First-principles data

Task: estimate the MGGAC result for MgLa2Cu3Al4 (P-4m2, no. 115).
Answer: electronic density of states near the Fermi level (within about 0.2 eV) 0.593 states/eV per atom

Task: estimate the DFT (PBEsol) result for NiPtAl2 (P4/mmm, no. 123).
Answer: electronic density of states near the Fermi level (within about 0.2 eV) 0.415 states/eV per atom and mean Fermi speed 6.588 10⁵ m/s

Task: estimate the BEEF-vdW result for NbW2S6 (Cm) (on the lattice of NbW2Se6).
Answer: electronic density of states near the Fermi level (within about 0.2 eV) 0.279 states/eV per atom

Q: What does vdW-DF3-opt2 give for LaZr (Pm-3m, no. 221) (remark: doubtful)?
A: The electronic density of states near the Fermi level (within about 0.2 eV) is 1.464 states/eV per atom and the mean Fermi speed is 3.118 10⁵ m/s.

Task: estimate the AM05 result for TiNb5Ga2C2 (Amm2, no. 38).
Answer: electronic density of states near the Fermi level (within about 0.2 eV) 0.491 states/eV per atom

Q: What does DFT (PBEsol) give for ScV2 (P6/mmm) (+2% biaxial strain in the (0001) plane)?
A: The electronic density of states near the Fermi level (within about 0.2 eV) is 1.076 states/eV per atom, the mean Fermi speed is 2.627 10⁵ m/s and the avg. in-plane stress (+ = tension) is 4.755 GPa.

Q: What does BEEF-vdW give for MoTa2Se4 (C2/m)?
A: The electronic density of states near the Fermi level (within about 0.2 eV) is 0.560 states/eV per atom.

Task: estimate the PBEsol+SOC result for Ba2IrPdO6 (Fm-3m, no. 225).
Answer: electronic density of states near the Fermi level (within about 0.2 eV) 0.808 states/eV per atom

Task: estimate the optB88-vdW result for Hf3Ta3Si4 (Amm2, no. 38) (on the lattice of Ti3Ta3Si4).
Answer: electronic density of states near the Fermi level (within about 0.2 eV) 0.295 states/eV per atom

Q: What does HSE06+D3(BJ) give for NbPt2SSe5 (P3m1, no. 156)?
A: The electronic density of states near the Fermi level (within about 0.2 eV) is 0.205 states/eV per atom.

Q: What does DFT (PBEsol) give for La3SnN2 (I4/mmm, no. 139) (on the lattice of La3SnO2)?
A: The electronic density of states near the Fermi level (within about 0.2 eV) is 0.601 states/eV per atom.

Task: estimate the HSE06 hybrid DFT result for MgLa3O (Pm-3m, no. 221) (at 0.5 GPa).
Answer: electronic density of states near the Fermi level (within about 0.2 eV) 0.542 states/eV per atom